Rh2Pd3Pt2 (No. 12) by r2SCAN -> mean Bader basin volume V_Bader of Rh 14.1 Å3, mean Bader basin volume V_Bader of Pd 14.5 Å3, mean Bader basin volume V_Bader of Pt 16.1 Å3
Ca2Au3Si (No. 25) by r2SCAN -> mean Bader basin volume V_Bader of Ca 13.3 Å3, mean Bader basin volume V_Bader of Au 27.9 Å3, mean Bader basin volume V_Bader of Si 20.2 Å3
BiCuNiSe3 (No. 19) by r2SCAN -> mean Bader basin volume V_Bader of Bi 26.0 Å3, mean Bader basin volume V_Bader of Cu 14.4 Å3, mean Bader basin volume V_Bader of Ni 13.6 Å3, mean Bader basin volume V_Bader of Se 25.6 Å3
Sc3Pd2Si3 (Cmcm) by r2SCAN -> mean Bader basin volume V_Bader of Sc 11.3 Å3, mean Bader basin volume V_Bader of Pd 21.4 Å3, mean Bader basin volume V_Bader of Si 19.8 Å3